Simulation summary

Crystal; Space group; Functional; Result
HfTi2PtN; P4/mmm; r2SCAN; "L* value 75; CIE a* -1; b* (CIELAB color) 1; C* value in CIELAB color space 1"
AgZr6Sb2; P-62m; r2SCAN; formation energy from the elements -0.50 eV/atom
AgGe2TeSe2; Cmc2_1; r2SCAN+rVV10; resistivity × MFP, worst axis 177 ×10⁻¹⁶ Ω m²
D023 TlPd3; -; r2SCAN; "⟨V_Bader⟩(Pd) 16.3 Å^3; ⟨V_Bader⟩(Tl) 17.3 Å^3"